KU2(PO4)3 (space group R-3c) was studied in r2SCAN+U, where its hole effective mass along [001] equals 38 mₑ.
Cs₂TcCl₅F (space group #107) was studied in r2SCAN+rVV10, where its ab-plane hole mass equals 7.9 mₑ and its hole effective mass along [001] equals 4.3 mₑ.
LaAs₅ (space group #11) was studied in r2SCAN meta-GGA, where its hole effective mass along b equals 0.35 mₑ, its m_h* (6° from c) equals 0.98 mₑ and its m_h* (6° from a*) equals 1.6 mₑ.
Within r2SCAN meta-GGA, Li₂HgGeF₈ (space group #12) is found to have a m_h* (9° from a) of 1.1 mₑ and a valence-band hole effective mass at an angle of 9° to the reciprocal axis c* of 1.6 mₑ.